Y3Zn2Al2Si4P (R3m) by DFT (r2SCAN) => formation energy -0.7 eV/atom
TiNb2Al (P42/mmc) by DFT (r2SCAN) => formation energy -0.2 eV/atom
Ag2ZnSiTe4 (I-42m) by hybrid DFT (HSE06) => formation energy -0.3 eV/atom
Sc2SnSe4 (R-3m) by r2SCAN+rVV10 => formation energy -1.4 eV/atom
In2Sb3O10 (P-421m) by DFT (PBEsol) => formation energy -1.5 eV/atom
MgAlAsSe (R3m) by r2SCAN+rVV10 => formation energy -1.0 eV/atom
ZnThF6 (R-3m) by DFT (r2SCAN) => formation energy -3.6 eV/atom
BaSrGaTaO6 (F-43m) by PBE0 => formation energy -2.9 eV/atom
LaSc2Te4 (Cmcm) by r2SCAN+rVV10 => formation energy -1.6 eV/atom
HfGeO4 (I41/amd) by DFT (r2SCAN) => formation energy -2.8 eV/atom
Cs3Nb2SbO6F6 (P2/c) by DFT (r2SCAN) => formation energy -2.8 eV/atom
V6IrSi (P-4m2) by DFT (r2SCAN) => formation energy -0.5 eV/atom
KNaScInO4 (P21/m) by DFT (r2SCAN) => formation energy -2.4 eV/atom
Ta2Se (P4/nmm) by optB86b-vdW => formation energy -0.5 eV/atom
LiVS2 (P-3m1) by r2SCANh => formation energy -1.5 eV/atom
BaSrSn (F-43m) by DFT (r2SCAN) => formation energy -0.7 eV/atom
TiNb3V7Mo (R3m) by DFT (r2SCAN) => formation energy -0.1 eV/atom
Ta6Fe7 μ phase by DFT (r2SCAN) => formation energy -0.1 eV/atom
Bi2SeS2 (Pnma) by r2SCAN+rVV10 => formation energy -0.4 eV/atom
Be3Hf2O7 (P-421m) by DFT (r2SCAN) => formation energy -3.3 eV/atom
MgMo5O8 (P21/c) by DFT (r2SCAN) => formation energy -2.0 eV/atom
Sc2Al4WO12 (R-3) by DFT (r2SCAN) => formation energy -3.2 eV/atom
Ge2Te3 (P63/mmc) by rev-vdW-DF2 => formation energy 0.0 eV/atom
FeZr2(PO4)3 (R-3c) by r2SCAN+U => formation energy -2.8 eV/atom
BeZnAs2 (Pca21) by HSEsol => formation energy -0.1 eV/atom
TiWN2 (P4/mmm) by DFT (r2SCAN) => formation energy -0.9 eV/atom
CoRh3O6 (R3) by DFT (r2SCAN) => formation energy -1.0 eV/atom
Ni2GeTe3 (P21) by r2SCAN+rVV10 => formation energy -0.2 eV/atom
Nb8V2Tc4O7 (P4/mmm) by DFT (r2SCAN) => formation energy -1.5 eV/atom
Al2TiO5 (Cm) by hybrid DFT (HSE06) => formation energy -3.1 eV/atom; vs observed: Al2TiO5 (Cmcm): formation enthalpy -629.9 kcal/mol, or -3.414 eV/atom (298 K)
Li3MgGeP3 (C2221) by DFT (r2SCAN) => formation energy -0.6 eV/atom
TbBiO3 (R-3) by hybrid DFT (HSE06) => formation energy -2.3 eV/atom